compound & symmetry & method & result \\
\hline
ordered Cd0.25Zn0.5Hg0.25S0.25Te0.75 & No. 38 & DFT-r2SCAN & average nearest-neighbor distance around Zn (CN = 4) 2.594 Å \\
MgZn5S5Se & No. 8 & DFT-r2SCAN & average nearest-neighbor distance around Zn (CN = 4) 2.359 Å \\
ordered Mg0.25Hg0.25Zn0.5Te & No. 8 & DFT-HSE06 & average nearest-neighbor distance around Zn (CN = 4) 2.685 Å \\
Mg4ZnCdSe6 & No. 1 & DFT-PBEsol & average nearest-neighbor distance around Zn (CN = 4) 2.462 Å \\
ordered Zn0.5Cd0.5Te & No. 8 & DFT-HSE06 & average nearest-neighbor distance around Zn (CN = 4) 2.677 Å \\
ordered Mg0.25Zn0.5Cd0.25Te & No. 6 & DFT-r2SCAN & average nearest-neighbor distance around Zn (CN = 4) 2.686 Å; average nearest-neighbor distance around Cd (CN = 4) 2.806 Å \\
HgMgZnS3 & No. 8 & DFT-HSE06 & average nearest-neighbor distance around Zn (CN = 4) 2.385 Å; average nearest-neighbor distance around Mg (CN = 4) 2.462 Å \\
Cd2ZnSe3 & No. 9 & DFT-HSE06 & average nearest-neighbor distance around Zn (CN = 4) 2.482 Å \\